DFT results

formula & symmetry & case & theory & remark & result & experiment \\
\hline
WCoIr & Imm2, no. 44 & - & r2SCAN & - & volume 13.6 Å³/atom & - \\
Pd$_5$Ni & P4/mmm, no. 123 & - & BEEF-vdW & - & volume 15.1 Å³/atom & - \\
TiMoReS$_6$ & Cm, no. 8 & P = 3 GPa & HISS & - & density of states within about 0.2 eV of the Fermi level 0.103 states/eV per atom & - \\
ScTiCu$_4$ZnAl & P4/mmm, no. 123 & - & LAK & - & volume 14.5 Å³/atom & - \\
hexagonal Mn$_3$Ge & P6$_3$/mmc, no. 194 & under uniaxial strain of -0.75% in the [0001] direction & r2SCAN & - & lattice constant a 5.458 Å; lattice constant c 4.350 Å; density 7.027 g/cm³; mean distance to the nearest neighbour 2.674 Å; shortest distance from Mn to its first shell of neighbours 2.674 Å; longest distance from Mn to its first shell of neighbours 2.764 Å & unstrained Mn3Ge (D0_19, P63/mmc): a = 5.347 Å (composition Mn3.4Ge) \\
Ru$_4$NiPdAl$_4$ & Amm2, no. 38 & under uniaxial strain of -1% in the [001] direction & PBEsol & - & volume 13.1 Å³/atom & - \\
ZrSi$_4$C$_5$ & I$\bar{4}$, no. 82 & - & GFN1-xTB (tight binding) & - & elastic constant C33 262.1 GPa; elastic constant C44 104.8 GPa; Poisson's ratio (Hill average) 0.311; longitudinal speed of sound in a polycrystal 8.967 km/s; transverse speed of sound in a polycrystal 4.692 km/s; elastic Debye temperature 681.0 K & - \\
Ti3Pt2Al & P4/mmm & - & HSEsol & - & lowest optical phonon at the zone centre (negative if imaginary) 67.93 cm⁻¹ & - \\
CuAg3In2 & P2/m & - & HSE06 & - & density of states within about 0.2 eV of the Fermi level 0.257 states/eV per atom & - \\
Cs$_2$SnCl$_2$I$_2$ & I4/mmm, no. 139 & +1.6% (100) biaxial strain, out-of-plane dimension fixed & r2SCAN & without LO-TO splitting & top optical phonon 112 cm-1 & - \\
ordered ZnSnAs$_{1.5}$Sb$_{0.5}$ & C2, no. 5 & ε$_{biax}$ = -2.4% in the (001) plane & PET-MAD-S 1.6 (machine-learned potential) & - & lowest optical phonon at the zone centre (negative if imaginary) 62.81 cm⁻¹ & - \\
Cs$_2$AgBr & P4/mmm, no. 123 & - & evGW0@r2SCAN & - & theoretical band gap 2.20 eV & - \\
Ni$_5$InTe & P4/mmm, no. 123 & - & PBEsol & - & phonon-limited resistivity at 300 K 18.3 μΩ cm & - \\
ScAgTe$_2$ & R3m, no. 160 & - & r2SCAN0 & - & theoretical smallest direct gap 2.668 eV & - \\
ZrVSn & P4/nmm, no. 129 & - & HISS+SOC & - & theoretical band gap 0.00 eV & - \\
BaCuAs2 & Cmcm & -1.5% biaxial strain in the (001) plane & r2SCAN & - & lattice constant a 4.640 Å; lattice constant b 16.80 Å; lattice constant c 4.601 Å; density 6.498 g/cm³; mean distance to the nearest neighbour 2.723 Å; shortest distance from Cu to its first shell of neighbours 2.517 Å & - \\
Sr$_3$Ga$_3$Ge$_2$SbO$_{14}$ & P321, no. 150 & ε$_{biax}$ = +3% in the (0001) plane & PBEsol & - & theoretical smallest direct gap 3.075 eV & - \\
Zr$_3$V$_2$Zn & P4/mmm, no. 123 & - & HSE06 & not the ground state; doubtful: it relaxed to a cell whose proportions differ from the given one's by over 8% & bulk modulus 113 GPa & - \\
CsRbCu4V2S8 & Pm & - & LC-ωPBE & - & shear modulus (Hill average) 11.98 GPa; Young's modulus (Hill average) 30.63 GPa; highest zone-centre vibration of the computed cell 522.1 cm⁻¹; Poisson's ratio (Hill average) 0.278; longitudinal speed of sound in a polycrystal 3.263 km/s; transverse speed of sound in a polycrystal 1.810 km/s & - \\
YCuZnAl & R3m, no. 160 & - & r2SCAN & - & energy of formation -0.38 eV/atom & - \\
NaLi$_2$As & Fm$\bar{3}$m, no. 225 & same cell size and shape as NaLi$_2$Sb & PBEsol & doubtful; without LO-TO splitting & top optical phonon 268 cm-1 & - \\
PbZn$_3$S$_2$Se$_2$ & Cmm2, no. 35 & - & DD-r2SCANH & - & theoretical band gap 1.86 eV & - \\
Sn$_4$PbS$_2$Se$_3$ & Imm2, no. 44 & P = 3 GPa & r2SCAN & - & longest distance from Pb to its first shell of neighbours 3.017 Å; change in volume -6.577 % & - \\
LiBaAs & P4/nmm, no. 129 & - & HSE06 & - & energy of formation -1.14 eV/atom & - \\
ordered Ge$_{0.375}$Si$_{0.625}$ & R3m, no. 160 & under uniaxial strain of -1.6% in the [0001] direction & Tersoff (force field) & - & lowest optical phonon at the zone centre (negative if imaginary) 77.08 cm⁻¹ & - \\
CdMg$_6$S$_7$ & R3m, no. 160 & - & r2SCAN & - & lowest optical phonon at the zone centre (negative if imaginary) 32.23 cm⁻¹; mean electronic relative permittivity 3.971; long-wavelength refractive index (mean over directions) 1.993; birefringence (extraordinary less ordinary index) -0.008 & - \\
D022 VPt$_3$ & - & ε$_{biax}$ = +2% in the (100) plane & HSE06 & - & theoretical band gap 0.00 eV & - \\
delta-Al$_3$Ni$_2$ & - & - & r2SCAN & - & lattice constant a 4.006 Å; lattice constant c 4.863 Å; density 4.873 g/cm³; mean distance to the nearest neighbour 2.420 Å & a = 4.036, c = 4.901 Å (hexagonal), density 4.787 g/cm³ (X-ray) \\
ordered Mg$_{0.2}$Hg$_{0.8}$S$_{0.2}$Te$_{0.8}$ & Imm2, no. 44 & under uniaxial strain of -2% in the [001] direction & N12 & without LO-TO splitting & top optical phonon 292 cm-1 & - \\
NaGaSe2 & I-42d & - & HSE06 & - & mean electron mass 0.23 m_e & - \\
HfTe2 & R-3m & - & r2SCAN+D3(BJ) & - & lowest optical phonon at the zone centre (negative if imaginary) 17.02 cm⁻¹ & - \\
Sr$_3$Ti$_2$ZrO$_9$ & P$\bar{3}$m1, no. 164 & ε$_{biax}$ = -1.2% in the (0001) plane & PBEsol & without LO-TO splitting & top optical phonon 865 cm-1 & - \\